First-principles data

CCHCHCHC_ads on ruthenium (0001) by optB88-vdW//rev-vdW-DF2 (remark: the same calculation in rev-vdW-DF2 missed its lab check) → reaction energy of formation from gaseous CH4 and gaseous H2 3.95 eV
interstitial molecular N2 in amorphous In-Ga-Zn-O with In:Ga:Zn of 4:1:1, vs. gas-phase N2, Fermi level set to the CB edge, site by a void, relaxed structure for q = 0: N2 molecule, zero metal coordination on each N by DFT (r2SCAN) (remark: a learned potential made the glass; not checked against measurements; without dispersion; one site in one model) → formation energy of the defect in the 0 charge state 1.38 eV